DFT results

Crystal & System & Method & Remark & Result \\
\hline
Rh (fcc) sigma-3 (112)[1-10] symmetric tilt grain boundary containing S & one solute atom per 0.71 nm² & RPBE & the same calculation in r2SCAN missed its lab check & minimum segregation energy over all sites, relative to a substitutional site in bulk Rh (negative if bound) -1.16 eV \\
P at the coincidence interface of Rh(111) with β-Si3N4(0001) & substituting on the most compressed Rh site, one solute atom per 1.56 nm², matched at 25:3 surface cells, rotated by 30°, Si3N4 strained by 2% and 2% & r2SCAN meta-GGA & not checked against measurements; an idealized interface, with no sites tried inside the Si3N4 & solute binding energy relative to a substitutional site in bulk Rh, negative if bound -0.77 eV \\
Cu segregant at the Ti-terminated Rh(111)/TiN(111) coincidence interface & one solute atom per 1.00 nm², matched at 16:13 surface cells, rotated by 13.9°, TiN strained by -0.4% and -0.4% & DFT (PBEsol) & not checked against measurements; an idealized interface, with no sites tried inside the TiN & minimum segregation energy over all sites, relative to a substitutional site in bulk Rh (negative if bound) -0.18 eV \\